First-principles data

formula	case	functional	remark	result
gas-phase reaction GaEt → Ga + Et	-	r²SCAN-D4//PBE0-D3(BJ)	not checked against measurements	bond strength as the dissociation enthalpy at T = 298 K 215.8 kJ/mol
gas-phase reaction AlMe2Cl(NCMe) → AlMe2Cl + MeCN	NCMe: acetonitrile	ωB97M-V//PBE0-D3(BJ)	this method missed its lab check	bond strength as the dissociation enthalpy at T = 298 K 80.5 kJ/mol; reaction Gibbs free energy at 298 K and 1 bar 37 kJ/mol; reaction Gibbs free energy at 500 K and 1 bar 7 kJ/mol; reaction Gibbs free energy at 700 K and 1 bar -23 kJ/mol
the gas-phase reaction Hf(MeCp)Cl3 → Hf(MeCp)Cl2 + Cl	-	PBE0-D3(BJ)	not checked against measurements	bond strength as the dissociation enthalpy at T = 298 K 484.5 kJ/mol; reaction entropy at 298 K and 1 bar 143 J/(mol K)
gas-phase reaction Mg(dmamp)2 → Mg(dmamp) + dmamp	dmamp: 1-dimethylamino-2-methyl-2-propoxo	ωB97M-V//PBE0-D3(BJ)	not checked against measurements	bond strength as the dissociation enthalpy at T = 298 K 499.8 kJ/mol; reaction Gibbs free energy at 298 K and 1 bar 432 kJ/mol; reaction Gibbs free energy at 500 K and 1 bar 383 kJ/mol; reaction Gibbs free energy at 700 K and 1 bar 334 kJ/mol
gas-phase reaction HfMe4 → HfMe3 + Me	-	ωB97M(2)//PBE0-D3(BJ)	not checked against measurements	bond strength as the dissociation enthalpy at T = 298 K 342.3 kJ/mol
gas-phase reaction Ir(hfac)(CO)2 → Ir(hfac)(CO) + CO	hfac: hexafluoroacetylacetonato	CCSD(T)//PBE0-D3(BJ)	not checked against measurements	bond strength as the dissociation enthalpy at T = 298 K 285.9 kJ/mol
gas-phase reaction PH2(NCO) → PH2 + NCO	-	r²SCAN-D4//PBE0-D3(BJ)	not checked against measurements	bond strength as the dissociation enthalpy at T = 298 K 332.8 kJ/mol
the gas-phase reaction AsH2Me → AsH2 + Me	-	PBE0-D3(BJ)	-	bond strength as the dissociation enthalpy at T = 298 K 260.4 kJ/mol; reaction entropy at 298 K and 1 bar 148 J/(mol K)
gas-phase reaction HfCp2(OtBu)2 → HfCp2(OtBu) + OtBu	-	r²SCAN-D4//PBE0-D3(BJ)	not checked against measurements	bond strength as the dissociation enthalpy at T = 298 K 399.7 kJ/mol
gas-phase reaction Co(hfac)2 → Co(hfac) + hfac	hfac: hexafluoroacetylacetonato	PBE0-D3(BJ)	not checked against measurements	bond strength as the dissociation enthalpy at T = 298 K 451.9 kJ/mol; reaction entropy at 298 K and 1 bar 218 J/(mol K)
the gas-phase reaction InHCl2 → InHCl + Cl	-	ωB97M(2)//PBE0-D3(BJ)	not checked against measurements	bond strength as the dissociation enthalpy at T = 298 K 384.9 kJ/mol
gas-phase reaction Ta(NEt)H3 → Ta(NEt)H2 + H	-	CCSD(T)//PBE0-D3(BJ)	not checked against measurements	bond strength as the dissociation enthalpy at T = 298 K 337.7 kJ/mol